When an O atom (neighbours Ga at 1.93 Å (which has 4 O), Zn at 1.96 Å (3 O), In at 2.13 Å (5 O), In at 2.48 Å (5 O); 2.03 Å from the defect) at an O vacancy (charge +2; the missing O was bonded to 2 In and 1 Zn; nearest metals In at 1.9 Å, In at 2.3 Å, Zn at 2.4 Å, Ga at 3.4 Å and Ga at 3.5 Å) in amorphous InGaZnO4 (broadening of 1 eV, energy axis shifted so the ZnO peak matches experiment) is calculated with LAK with a full core hole on r2SCAN geometries (remark: such values missed their lab check; a learned potential made the glass; includes a lasting rearrangement of the glass), the photon energy at which the O K-edge absorption cross section first reaches 0.25 Mb is 531.97 eV, the centroid energy of the O K-edge absorption spectrum between 528 and 548 eV is 538.20 eV, the O K-edge NEXAFS peak position (1st of 2) is 533.6 eV and the position of the 2nd of 2 oxygen K-edge absorption peaks is 537.7 eV.